According to OFR2, Sn2Pt2S6TeSe (space group Cm) (remark: doubtful: it includes the strain energy of another functional's geometry) has a mixing enthalpy with respect to P3m1 SnPtS3Se and P3m1 SnPtS3Te of -1.263 meV per atom.